(10-10)-oriented hexagonal tantalum vanadium niobium nitride TaV2Nb3N6 surface in #189, 4.3 Å film
functional: PBE
mean density of states in a window of roughly ±0.2 eV centred on E_F: 0.850 states/eV per atom

trigonal HfSeTe in #156
functional: LDA
mean density of states in a window of roughly ±0.2 eV centred on E_F: 0.239 states/eV per atom
average Fermi velocity: 4.340 10⁵ m/s

AuCu3-type ScIn3 in Pm-3m
functional: r2SCAN
remark: doubtful
mean density of states in a window of roughly ±0.2 eV centred on E_F: 0.475 states/eV per atom
average Fermi velocity: 6.014 10⁵ m/s

monoclinic ordered Hf0.5Zr0.5Se3 in #6, two-dimensional structure, 2 layers
functional: PBE
remark: doubtful
mean density of states in a window of roughly ±0.2 eV centred on E_F: 0.152 states/eV per atom

Ni3Sn in P63/mmc
functional: LDA
remark: doubtful
mean density of states in a window of roughly ±0.2 eV centred on E_F: 0.596 states/eV per atom

hcp Sc in P63/mmc
functional: rSCAN
mean density of states in a window of roughly ±0.2 eV centred on E_F: 1.832 states/eV per atom
average Fermi velocity: 2.475 10⁵ m/s

tetragonal tin copper oxide SnCuO2 in #99
functional: PBE+D3
mean density of states in a window of roughly ±0.2 eV centred on E_F: 0.382 states/eV per atom
average Fermi velocity: 3.648 10⁵ m/s

monoclinic ordered NbAs0.75P0.25 in #8
functional: r2SCAN
mean density of states in a window of roughly ±0.2 eV centred on E_F: 0.143 states/eV per atom

Fe-Co compound FeCo, (110) slab, about 10 Å thick, with Mn for the outermost Co
functional: WC
mean density of states in a window of roughly ±0.2 eV centred on E_F: 0.949 states/eV per atom
spin polarisation in the vicinity of the Fermi level: -22.34 %
maximum local spin moment: 2.836 μ_B

monoclinic tantalum molybdenum selenide TaMoSe4 in #8, two-dimensional structure, 1 layer
functional: LDA (VWN)
mean density of states in a window of roughly ±0.2 eV centred on E_F: 0.627 states/eV per atom

TiCoSi in Pnma, (001) surface, 3.4 Å film
functional: r2SCAN
mean density of states in a window of roughly ±0.2 eV centred on E_F: 1.044 states/eV per atom

Ga2TeSe in Cm
functional: PBE+D3
mean density of states in a window of roughly ±0.2 eV centred on E_F: 0.015 states/eV per atom